Simulation summary

1. Y$_{0.5}$Bi$_{0.5}$F$_3$ [Pnma], disordered solid solution: HSE06 calculated bandgap 6.83 eV
2. ordered Hf$_{0.875}$Zr$_{0.125}$O$_2$(001) surface [P1], outermost layer 2 O, subsurface 2 O, 2 Hf and HfZr, from the bulk band edges: HSE06 conduction band minimum below the vacuum level 2.73 eV
3. Zn(V$_{0.25}$Al$_{0.75}$)$_2$O$_4$ [I4$_1$/amd], disordered solid solution: r2SCAN+U volume 9.7 A^3/atom
4. CaFe$_2$P$_4$O$_{14}$(001) surface [P$\bar{1}$], outermost layer half a layer of CaFe, subsurface O, from the bulk band edges: HSE06 conduction band minimum below the vacuum level 3.97 eV
5. ordered Mg$_{0.25}$Cd$_{0.75}$Se [P$\bar{4}$3m], $\mathrm{Li_{Cd}}$: r2SCAN+rVV10 with HSE06 band edges (remark: further charges may be stable) number of singly occupied orbitals in the 0 charge state 1, number of singly occupied orbitals in the -1 charge state 0.00
6. CuGeO3 [R-3]: r2SCAN E$_f$ -1.35 eV atom⁻¹
7. NbLaBa$_2$O$_6$ [C2/m], $\mathrm{H_{i}}$, growth conditions giving the lowest defect formation energy: r2SCAN with HSE06 band edges formation energy (charge +1, Fermi level at VBM) -1.84 eV, formation energy (charge -1, Fermi level at VBM) 5.70 eV
8. PdGeSeS$_2$ [C2/m], $\mathrm{N_{Se}}$: r2SCAN+rVV10 with HSE06 band edges luminescence band width at 300 K for capture of a hole by the defect with charge -1 0.35 eV
9. TaTi$_3$O$_8$(111) surface [P2], outermost layer O, subsurface O and O, from the bulk band edges: r2SCAN VBM depth below vacuum 4.53 eV
10. CdMg$_5$O$_6$ [C2/m], small electron polaron: r2SCAN (remark: no self-trapped carrier was found) trapping energy E$_{trap}$ 0.00 eV
11. cubic double perovskite NbAlSr$_2$O$_6$, $\mathrm{La_{Sr}}$: r2SCAN with HSE06 band edges (remark: further charges may be stable) number of singly occupied orbitals in the +1 charge state 0.00, number of singly occupied orbitals in the 0 charge state 1
12. Bi$_2$ZnBa$_2$ [Ibam], $\mathrm{Va_{Bi}}$: HSE06 (remark: further charges may be stable) (0/+1) CTL above the VBM 0.53 eV, (0/+1) CTL below the CBM 0.02 eV